DFT results

* AlPS$_3$Se (#1), -0.8% biaxial strain in the (001) plane: PBEsol static dielectric constant 8.5
* In2Al2P3As (P3m1): r²SCAN static dielectric constant 11.1
* Ba$_3$AsCl$_3$ (#221): N12 (remark: doubtful) static dielectric constant 12.9
* SrCaO$_2$ (#62): PBEsol static dielectric constant 17.1